Q: What does LDA give for neutral N in an interstitial position in MoCuAl2 (#65) (relative to the pure elements, supercell of 32 atoms) (remark: doubtful: it includes the strain energy of another functional's geometry)?
A: The E_form is -1.19 eV.

Q: What does HSE give for a neutral Te monovacancy in a sheet of Ti2SiAsTe2 (relative to the pure elements, supercell of 24 atoms) (remark: doubtful: it includes the strain energy of another functional's geometry)?
A: The E_form is 2.72 eV.

Task: estimate the HSE result for a neutral O vacancy in Ba4In2O (P21/m) (28-atom cell, from the pure elements) (remark: doubtful: it includes the strain energy of another functional's geometry).
Answer: E_form 5.41 eV

Task: estimate the PET-OMAD-S (machine-learned potential) result for a neutral Ga monovacancy (8-fold site) in CaIrGa3 (#107) (relative to the pure elements, supercell of 25 atoms).
Answer: E_form 1.46 eV

Task: estimate the SevenNet-0 (machine-learned potential) result for a neutral Ni antisite on the Nb site in Nb6NiAu (#200) (relative to the pure elements, supercell of 32 atoms).
Answer: E_form 0.18 eV

Task: estimate the r²SCAN result for a neutral Nb antisite on the Al site in Hf2NbAl (#123) (relative to the pure elements, supercell of 32 atoms).
Answer: E_form 1.66 eV

Q: What does MACE-MPA-0 (machine-learned potential) give for a neutral H interstitial in Ca2La3Sn3 (P63/mcm) (32-atom cell, from the pure elements)?
A: The E_form is -0.81 eV.

Task: estimate the r2SCAN+D4 result for a neutral Hg monovacancy in Ba2HgPSb (#2) (relative to the pure elements, supercell of 30 atoms).
Answer: E_form 1.41 eV

Q: What does HSE give for a neutral Pt antisite on the Al site in HfPtAl (#157) (relative to the pure elements, supercell of 27 atoms) (remark: doubtful: it includes the strain energy of another functional's geometry)?
A: The E_form is -0.17 eV.

Q: What does HSE give for a neutral Ag antisite on the La site in SrLaAgSe3 (#12) (relative to the pure elements, supercell of 36 atoms) (remark: doubtful: it includes the strain energy of another functional's geometry)?
A: The E_form is 7.00 eV.

Q: What does MACE-MPA-0 (machine-learned potential) give for a neutral In antisite on the As site (site 1 of 5) in In2Ga2BAs5 (#8) (relative to the pure elements, supercell of 50 atoms)?
A: The E_form is 0.69 eV.

Task: estimate the r²SCAN result for a neutral Pd monovacancy in Fe4Pt3Pd (#123) (relative to the pure elements, supercell of 32 atoms) (remark: doubtful: it includes the strain energy of another functional's geometry).
Answer: E_form 1.75 eV

Task: estimate the r²SCAN result for a neutral Te interstitial in CsLuTe2 (R-3m) (28-atom cell, from the pure elements).
Answer: E_form 1.74 eV

Q: What does rVV10 give for a neutral Br monovacancy in TlGeF2Br (#2) (relative to the pure elements, supercell of 30 atoms) (remark: doubtful: this method may have relaxed the cell to another structure than the given one)?
A: The E_form is 3.15 eV.

Task: estimate the PET-MAD-S 1.6 (machine-learned potential) result for a neutral vanadium monovacancy (site 3 of 3) in V3Ta2NbC6 (#99) (relative to the pure elements, supercell of 48 atoms).
Answer: E_form 4.01 eV

Q: What does PET-OMat-S (machine-learned potential) give for a neutral Ni monovacancy in YNiZnSi2 (#119) (relative to the pure elements, supercell of 25 atoms)?
A: The E_form is 1.83 eV.

Task: estimate the LDA result for a neutral Hf vacancy (14-fold site) in Hf6Zr2Mn (P-62m) (27-atom cell, from the pure elements) (remark: doubtful: it includes the strain energy of another functional's geometry).
Answer: E_form 3.32 eV

Q: What does GGA-PBEsol give for a neutral Se antisite on the Sn site in a sheet of PdSnSe4 (relative to the pure elements, supercell of 36 atoms)?
A: The E_form is 1.47 eV.

Task: estimate the GGA-PBEsol result for a neutral Ga vacancy (site 1 of 4) in MgIn2Ga9 (P4/mmm) (24-atom cell, from the pure elements) (remark: doubtful).
Answer: E_form 0.35 eV

Task: estimate the GGA-PBEsol result for a neutral Rh monovacancy in Rb2LiRhH6 (#164) (relative to the pure elements, supercell of 60 atoms).
Answer: E_form 9.19 eV

Task: estimate the WC result for a neutral B monovacancy (site 3 of 4) in B3P2As (#25) (relative to the pure elements, supercell of 24 atoms) (remark: doubtful: it includes the strain energy of another functional's geometry).
Answer: E_form 2.88 eV

Task: estimate the r²SCAN result for a neutral K self-interstitial in K2SnTeO6 (#146) (relative to the pure elements, supercell of 40 atoms).
Answer: E_form 0.06 eV

Q: What does LAK give for a neutral Al antisite on the Ga site (site 2 of 3) in Ga3Al3PSb5 (#25) (relative to the pure elements, supercell of 24 atoms) (remark: doubtful: it includes the strain energy of another functional's geometry)?
A: The E_form is -0.12 eV.

Task: estimate the r2SCAN+rVV10 result for a neutral Fe antisite on the Co site in CuFeCo4Se8 (#119) (relative to the pure elements, supercell of 28 atoms) (remark: not the ground state; doubtful: it includes the strain energy of another functional's geometry).
Answer: E_form 0.42 eV